{"compound": "tetragonal Y2ScInN4", "space_group": "P4mm, no. 99", "system": "+2% biaxial (001) strain at constant perpendicular cell length", "method": "DFT (r2SCAN)", "energy difference ΔE with respect to the unstrained lattice [meV atom⁻¹]": 12.33, "mean biaxial stress (tension positive) [GPa]": 7.254}
{"compound": "orthorhombic TiRh2", "space_group": "Cmmm, no. 65", "system": "-0.5% isotropic strain within the (001) plane", "method": "PET-OMAD-S (machine-learned potential)", "energy difference ΔE with respect to the unstrained lattice [meV atom⁻¹]": 0.671, "mean biaxial stress (tension positive) [GPa]": -1.573}